Computed values

rev-vdW-DF2//r2SCAN+rVV10 run on otherwise H-covered Ge(001)-2×1, reaction Sb(CH3)3(g) → Sb(CH3)2* + CH3* (dissociative adsorption) at the two atoms of one dimer (bare Ge and bare Ge), 2.56 nm² cell (remark: r2SCAN+rVV10 missed its lab check on barriers; one fragment hasn't reached its own site; other bonds change too) finished: energy barrier of the reverse step = 1.87 eV
rev-vdW-DF2//r2SCAN+rVV10 run on hydroxylated α-cristobalite SiO2(101) (single silanols, 4.9 OH/nm²), reaction Ga-O-H* + SiH(NMe2)3 → Ga-O-SiH(NMe2)2* + HNMe2 (next cycle's ligand exchange; following O-H* + GaMe3 → O-GaMe2* + CH4 and then O-GaMe2* + H2O → O-GaMe(OH)* + CH4 and then O-GaMe(OH)* + H2O → O-Ga(OH)2* + CH4; the grafted Ga is bonded to one O and one OH of the surface), in-plane supercell area of 1.63 nm² (remark: r2SCAN+rVV10 missed its lab check on barriers; a barrierless path may exist; a higher saddle may lie on the way; a lower path may exist; the by-product is still bonded; the starting surface has a lower form) finished: E_a,rev (from adsorbed products) = 0.50 eV
HSE06-D3(BJ)//r2SCAN+rVV10 run on fluorinated (-111) surface of monoclinic HfO2 with 18.3 F atoms per nm², etch step *HfF4 + *O + HF(g) + HF(g) → *HfF4-F + *O-H + HF(g) (HF splitting its H-F bond over HfF4 and O, with a second HF as the proton's relay), Hf site with initial d(Hf–O) = 1.96, 1.98, 2.22 Å and d(Hf–F) = 2.01, 2.05, 2.14, 2.34 Å, 1.31 nm² supercell (remark: not checked against measurements; the product is barely a minimum; the surface is metastable, as it has a lower form) finished: E_a,rev (from the adsorbed products) = 0.03 eV
r2SCAN+rVV10 run on clean GaAs(110), etch step *GaCl + Cl2(g) → *GaCl-Cl + Cl (on 1 As), where Cl is shared with Ga (Cl2 splitting its Cl-Cl bond; once the site has reacted with 1 Cl2), simulation cell of 1.35 nm² (remark: not checked against measurements; a barrierless path may exist; a higher saddle may lie on the way; a lower path may exist; the molecule first splits at other atoms; the saddle covers only a later part of the step; the saddle covers only part of the step) finished: E_a (reverse) = 0.25 eV
r2SCAN+rVV10 run on chlorine-passivated (2×1) reconstruction of the silicon (001) surface, outside the reaction site, reaction BH3(g) → BH2* + H* (dissociative adsorption) at the two atoms of one dimer (bare Si and bare Si), A = 2.36 nm² per surface cell (remark: this method missed its lab check on barriers; a higher saddle may lie on the way; the saddle covers only a later part of the step; the saddle covers only part of the step) finished: energy barrier of the reverse step = 0.06 eV
r2SCAN+rVV10 run on otherwise H-covered 3C-SiC(001)-2×1, reaction NH2* → NH* + H* (decomposition of an adsorbed fragment; the group's H moves to a surface Si atom that is bonded to its site) at the two atoms of one dimer (Si-NH2 and bare Si), 1.52 nm² cell (remark: this method missed its lab check on barriers; other bonds change too; the reference surface relaxed to a lower form) finished: energy barrier of the reverse step = 0.61 eV
r2SCAN+rVV10 run on hydroxylated wurtzite ZnO(0001) with 5.6 bridging OH/nm², reaction OH* + EtSH → SEt* + H2O (surface group's replacement), A = 1.08 nm² per surface cell (remark: not checked against measurements; a higher saddle may lie on the way; the polar slab has an unscreened field; the product isn't quite the equation's; the saddle covers only a later part of the step; the saddle covers only part of the step) finished: activation energy of the reverse reaction starting from the adsorbed products = 0.01 eV